Calculated properties

Formula	System	Theory	Remark	Result
a free-standing (100) film of 6 cation layers cut from monoclinic (P21/c) HfO2	with 2 × (O added as a peroxide) on each face per 27 Å² cell	one-shot HSE06 on r²SCAN+rVV10 orbitals and geometries	this method missed its lab check; the k-mesh can miss a band edge	ionisation energy (from the bulk band edge, mean of both faces) 10.09 eV
isolated slab with 6 metal-atom layers built from bulk antipolar Pbca ZrO2 in the (100) orientation	Miller indices referred to a 10.1 × 5.3 × 5.1 Å cell, under -3% biaxial strain, clean surfaces	one-shot HSE06 on r²SCAN+rVV10 orbitals and geometries	this method missed its lab check; the k-mesh can miss a band edge	ionisation energy (from the bulk band edge, mean of both faces) 8.75 eV
a free-standing (111) film of 5 cation layers cut from polar orthorhombic (Pca21) Hf0.5Zr0.5O2	polar axis c, Hf and Zr in alternate planes, with 1 × (O replaced by N on the positive face and H⁺ added on the negative face) per 45 Å² cell	r²SCAN+rVV10	not checked against measurements; sensitive to the arrangement of H; the k-mesh can miss a band edge	ionisation energy (polarization's positive face) 6.63 eV; ionisation energy (polarization's negative face) 5.92 eV; electron affinity (polarization's positive face) 2.60 eV; electron affinity (polarization's negative face) 1.89 eV; calculated band gap (counting any surface states) 4.03 eV
freestanding rutile-type TiO2 (P42/mnm) nanosheet with (001) faces and a thickness of 10 cation layers	8 adsorbed H2O per face in a 2×2 cell (84 Å²)	r²SCAN+rVV10	the same calculation in HSE06 missed its lab check; sensitive to the arrangement of H; the k-mesh can miss a band edge	ionisation energy (from the bulk band edge, mean of both faces) 6.09 eV